Calculated properties

reduced-density amorphous InGaZnO4 (ρ = 5.53 g cm⁻³), Ga atom (with a share of the trapped electrons; neighbours O at 1.84, 1.85 and 1.89 Å; nearest metal Zn at 2.57 Å; 1.68 Å from the defect) at an O vacancy (charge 0; the missing O was bonded to 1 In, 1 Ga and 1 Zn; nearest metals Zn at 1.4 Å, Ga at 1.7 Å, In at 1.9 Å, Zn at 2.8 Å and Zn at 3.4 Å)
functional: r2SCAN
remark: not checked against measurements; a learned potential made the glass; with the core hole its sign may differ
initial-state Ga 1s binding-energy shift (relative to its element's mean in the defect-free film): 0.05 eV
initial-state Ga 1s binding-energy shift (relative to the same atom without the defect): 0.50 eV

IrCl3* + Si* → IrCl2* + SiCl* on Ir(111)
functional: rev-vdW-DF2
remark: the barrier may be too low, as DFT didn't follow the whole path
Ir-Cl distance in the transition state (breaking bond): 2.38 Å
Cl-Si distance in the transition state (forming bond): 2.77 Å
magnitude of the transition state's imaginary frequency (rigid slab): 94 cm-1
net Bader charge on the adsorbate in the transition state: 0.39 e
zero-point correction to the forward barrier: -0.01 eV